Crystal, Theory, Remark, Reaction energy (each species adsorbed separately) [eV]
elementary step CH3CH* + O* → CH3C* + OH* on Ru(10-15), RPBE//rev-vdW-DF2, not checked against measurements, 0.02